DFT results

hexagonal VTaC2 (space group P-6) ((11-20)-plane biaxial strain: +1.2%) was studied in r2SCAN (remark: doubtful: the average over energy may be far from the value at the Fermi level itself, and can even change the other way), where its density of states within about 0.4 eV of the Fermi level equals 0.427 states/eV per atom.
Within PBE+D3(BJ), NbWMo2S8 (space group Pmm2) (-1% uniaxial strain along [100]) is found to have a calculated band gap of 0.00 eV.
Within MACE-MPA-0 (machine-learned potential), AuIn4 (space group Ccce) (+1.5% biaxial strain in the (001) plane, other dimensions held) is found to have an energy relative to the unstrained cell of 3.074 meV/atom and a mean in-plane stress, positive in tension of 1.223 GPa.
BaCaW2O8 (space group I-4) (-1.5% biaxial strain in the (001) plane) was studied in PET-OMAD-S (machine-learned potential), where its energy relative to the unstrained cell equals 2.750 meV/atom and its mean in-plane stress, positive in tension equals -2.050 GPa.
Cd2SnSe3 (space group P-3m1) was studied in PBE, where its lowest optical phonon at the zone centre (negative if imaginary) equals 41.60 cm⁻¹.
tetragonal ordered Hf0.5Zr0.5GeO4 (space group I-4) was studied in HSE06@PBE, where its calculated band gap equals 5.79 eV.
Within MACE-MPA-0+D3(BJ) (machine-learned potential), hexagonal ordered AlIn0.5Ga0.5O3 (space group P-6m2) is found to have a lowest optical phonon at the zone centre (negative if imaginary) of -213.8 cm⁻¹.
orthorhombic ordered Hf0.5Ti0.5NbO4 (space group Cmm2) ((010)-plane biaxial strain: +3%) was studied in MACE-MPA-0 (machine-learned potential), where its volume equals 12.6 Å³/atom.
Within r2SCAN, a 2D slab of ordered GaTe0.25Se0.5S0.25 (remark: doubtful) is found to have an electron affinity of 3.73 eV.
rhombohedral AgAl (space group R-3m) (+2.4% axial strain in the [0001] direction) was studied in PBE, where its volume equals 17.1 Å³/atom.
Within SCAN, rhombohedral W4Ti (space group R-3m) is found to have a volume of 15.4 Å³/atom.
orthorhombic PdNiGe2 (space group Pmn2_1) (+1.2% axial strain in the [010] direction) was studied in PBE, where its density of states within about 0.2 eV of the Fermi level equals 0.310 states/eV per atom.